When B4N4Zn (P-3m1) is calculated with r²SCAN+rVV10, the reflectivity difference ΔR between polarisations at λ = 1550 nm is 84 points.